- GaAlSb2 (space group I-42d): PBEsol (remark: without LO-TO splitting) top zone-centre optical mode 313 cm^-1
- LiLaAg2P2 (space group P-3m1): PET-OMAD-S (machine-learned potential) (remark: without LO-TO splitting) top zone-centre optical mode 295 cm^-1
- Mg2STe4Zn3 (space group R3m, rhombohedral): PET-OMat-S+D3(BJ) (machine-learned potential) (remark: without LO-TO splitting) top zone-centre optical mode 365 cm^-1
- HfNb2Mo8 (space group C2/m): PBEsol (remark: without LO-TO splitting) top zone-centre optical mode 265 cm^-1
- Se4SnZr (space group Imm2, orthorhombic): rVV10 (remark: without LO-TO splitting) top zone-centre optical mode 249 cm^-1
- In4MgPt (space group I4/mcm, tetragonal): PBEsol (remark: without LO-TO splitting) top zone-centre optical mode 283 cm^-1
- Sc4Zr5 (space group I4/mmm, tetragonal): PBEsol (remark: without LO-TO splitting) top zone-centre optical mode 212 cm^-1
- Au7Ag2 (space group P-31m): EAM (force field) (remark: without LO-TO splitting) top zone-centre optical mode 150 cm^-1
- Ir2MgTa (space group P4/mmm, tetragonal): PET-OMAD-S (machine-learned potential) (remark: without LO-TO splitting) top zone-centre optical mode 311 cm^-1
- Sb2S2Te (space group R3m): SevenNet-0+D3(BJ) (machine-learned potential) (remark: without LO-TO splitting) top zone-centre optical mode 247 cm^-1
- Ga2Sc3Zn7 (space group C2/m, monoclinic): PBEsol (remark: without LO-TO splitting) top zone-centre optical mode 268 cm^-1
- AgBPdPt (space group R3m, rhombohedral): PET-OMAD-S (machine-learned potential) (remark: without LO-TO splitting) top zone-centre optical mode 505 cm^-1